{"formula": "cubic Co7Rh", "sg": "Fm-3m, No. 225", "xc": "r²SCAN", "compression modulus [GPa]": 205}